DFT results

According to PBE+D3, rhombohedral InGaAsSb (No. 160) has a density of states within about 0.2 eV of the Fermi level of 0.112 states/eV per atom.
At the GGA-PBE level, tetragonal IrIn3 (No. 136) shows a density of states within about 0.4 eV of the Fermi level of 0.287 states/eV per atom.